zero-bias MIM junction of FE HfO2(111) (Pca2_1) with Ru(0001) on both sides, 6 cation planes thick, hcp Ru strained to fit the film, abrupt single-domain model, polarization counted from cubic fluorite, with 1/2 F added for each outermost cation at its top interface, polarized away from the top interface | r2SCAN+rVV10 (remark: the same calculation in HSE06 missed its lab check) | electron barrier (interface that the polarization points away from): 2.59 eV | electron barrier (interface that the polarization points toward): 2.36 eV | hole barrier (interface that the polarization points away from): 2.35 eV | hole barrier (interface that the polarization points toward): 2.57 eV
metal–ferroelectric–metal stack (P4mm PbZr0.5Ti0.5O3 (001) film, TiN (001) electrodes, short-circuited), 16 cation planes thick, ending in (Zr,Ti)O2 below and PbO above, ordered alloy, rock-salt TiN strained to fit the film, abrupt single-domain model, polarized away from the top interface | LDA on r2SCAN+rVV10 geometries (remark: the same calculation in HSE06 missed its lab check; the electrode is strained by up to 5.5%; sensitive to spin; carriers spilled into the film in r2SCAN+rVV10, so barriers and fields reflect a pinned band edge, not the interface; electrons in the film probably pin an interface's barrier) | electron barrier (interface that the polarization points away from): 0.04 eV | electron barrier (interface that the polarization points toward): -0.30 eV | hole barrier (interface that the polarization points away from): 2.30 eV | hole barrier (interface that the polarization points toward): 2.63 eV
a shorted capacitor of polar (Pca21) Hf0.5Zr0.5O2 (111) between Ru(0001) electrodes, 6 cation planes thick, ordered alloy, hcp Ru strained to fit the film, abrupt single-domain model, polarization counted from cubic fluorite, with Mo in place of the metal of the electrode's first plane at its top interface, polarized toward the top interface | PBEsol on r2SCAN+rVV10 geometries (remark: the same calculation in HSE06 missed its lab check) | electron barrier (interface that the polarization points away from): 1.51 eV | electron barrier (interface that the polarization points toward): 1.10 eV | hole barrier (interface that the polarization points away from): 2.51 eV | hole barrier (interface that the polarization points toward): 2.92 eV
zero-bias MIM junction of FE Hf0.5Zr0.5O2(001) (Pca2_1) with Mo(110) on both sides, 8 cation monolayers, ordered alloy, bcc Mo epitaxially strained to the film, abrupt interfaces, single domain, cubic fluorite reference for P, modified top interface (outermost cations all Sc, 1/2 O vacancies per outermost cation), P directed from the top electrode into the film | LDA on r2SCAN+rVV10 geometries (remark: the same calculation in HSE06 missed its lab check) | electron barrier (interface that the polarization points away from): 2.17 eV | electron barrier (interface that the polarization points toward): 1.21 eV | hole barrier (interface that the polarization points away from): 1.79 eV | hole barrier (interface that the polarization points toward): 2.75 eV
a shorted capacitor of polar (Pca21) Hf0.5Zr0.5O2 (001) between Ta-ended TaN(111) electrodes, 8 cation planes thick, ordered alloy, rock-salt TaN strained to fit the film, abrupt single-domain model, polarization counted from cubic fluorite, with 1/2 H added for each outermost cation at its top interface, polarized toward the top interface | PBEsol with a finer k-mesh on r2SCAN+rVV10 geometries (remark: the same calculation in HSE06 missed its lab check; an electrode reconstructed) | electron barrier (interface that the polarization points away from): 0.84 eV | electron barrier (interface that the polarization points toward): 0.87 eV | hole barrier (interface that the polarization points away from): 3.23 eV | hole barrier (interface that the polarization points toward): 3.20 eV
a shorted capacitor of wurtzite Al0.67Sc0.33N (0001) on Mo(110) and under Ru(0001), 8 cation planes thick, ordered alloy with zigzag chains of the rarer cation, bcc Mo and hcp Ru strained to fit the film, abrupt single-domain model, polarized toward the top interface | RPBE on r2SCAN+rVV10 geometries (remark: the same calculation in HSE06 missed its lab check) | electron barrier (interface that the polarization points away from): 0.93 eV | electron barrier (interface that the polarization points toward): 1.44 eV | hole barrier (interface that the polarization points away from): 2.08 eV | hole barrier (interface that the polarization points toward): 1.58 eV
a shorted capacitor of wurtzite Al0.67Sc0.33N (0001) between Ru(0001) electrodes, 8 cation planes thick, ordered alloy with zigzag chains of the rarer cation, hcp Ru strained to fit the film, abrupt single-domain model, with 1/3 N added for each outermost cation at its top interface, polarized toward the top interface | HSE06 band edges on the r2SCAN+rVV10 line-up (remark: this method missed its lab check) | electron barrier (interface that the polarization points away from): 1.74 eV | electron barrier (interface that the polarization points toward): 2.23 eV | hole barrier (interface that the polarization points away from): 2.50 eV | hole barrier (interface that the polarization points toward): 2.01 eV
a shorted capacitor of wurtzite Zn0.67Mg0.33O (0001) between N-ended ZrN(111) electrodes, 8 cation planes thick, ordered alloy with zigzag chains of the rarer cation, rock-salt ZrN strained to fit the film, abrupt single-domain model | LDA on r2SCAN+rVV10 geometries (remark: the same calculation in HSE06 missed its lab check; an electrode reconstructed; a band edge is near the Fermi level in r2SCAN+rVV10, so carriers may spill into the film) | electron barrier (interface that the polarization points away from): 0.56 eV | electron barrier (interface that the polarization points toward): -0.01 eV | hole barrier (interface that the polarization points away from): 1.11 eV | hole barrier (interface that the polarization points toward): 1.69 eV
shorted thin-film capacitor of wurtzite-structured Zn0.67Mg0.33O(0001) with Rh-terminated RhAl(001) as top and bottom electrodes, t = 8 cation layers, ordered zigzag chains of minority cations, RhAl (CsCl type) strained to film, monodomain, abrupt interfaces | PBEsol with a finer k-mesh on r2SCAN+rVV10 geometries (remark: the same calculation in HSE06 missed its lab check; the electrode is strained by up to 5.8%; a band edge may be pinned at the Fermi level) | electron barrier (interface that the polarization points away from): -0.02 eV | electron barrier (interface that the polarization points toward): 0.26 eV | hole barrier (interface that the polarization points away from): 1.64 eV | hole barrier (interface that the polarization points toward): 1.36 eV
ferroelectric Pca2_1 Hf0.5Zr0.5O2(001) film sandwiched between Ti-terminated TiN(111) electrodes under short-circuit conditions, 8 cation planes thick, ordered alloy, rock-salt TiN strained to fit the film, single domain, polarization counted from cubic fluorite, with Si in place of all the outermost cations at its top interface, polarized away from the top interface | TASK on r2SCAN+rVV10 geometries (remark: the same calculation in HSE06 missed its lab check; an interface reacted; the film became distorted at an interface) | electron barrier (interface that the polarization points away from): 1.77 eV | electron barrier (interface that the polarization points toward): 0.47 eV | hole barrier (interface that the polarization points away from): 3.57 eV | hole barrier (interface that the polarization points toward): 4.87 eV
shorted thin-film capacitor of wurtzite-structured Al0.67Sc0.33N(0001) with Ti-terminated TiN(111) as top and bottom electrodes, 8 cation planes thick, ordered alloy with zigzag chains of the rarer cation, rock-salt TiN strained to fit the film, single domain, with Ga in place of all the outermost cations at its top interface, polarized toward the top interface | r2SCAN+rVV10 (remark: the same calculation in HSE06 missed its lab check; the electrode is strained by up to 5.6%; an interface reacted) | electron barrier (interface that the polarization points away from): 0.50 eV | electron barrier (interface that the polarization points toward): 0.61 eV | hole barrier (interface that the polarization points away from): 2.72 eV | hole barrier (interface that the polarization points toward): 2.61 eV